Task: estimate the revPBE result for GeSiTiZr in No. 11.
Answer: N(E) within ~0.2 eV of EF 0.392 states/eV per atom

Q: What does DFT (PBE) give for a (0001)-oriented surface of A7 Sb (d_slab = 18.4 Å)?
A: The N(E) within ~0.2 eV of EF is 0.107 states/eV per atom.